Compound  Space group  Method  Remark  Result
tetragonal LaPd₂As₂  No. 139  SevenNet-l3i5 (machine-learned potential)  -  atomic volume 20.0 Å3/atom
hexagonal TaRuCN  No. 174  PET-OMat-S (machine-learned potential)  without LO-TO splitting  highest optical phonon frequency at Γ 664 cm-1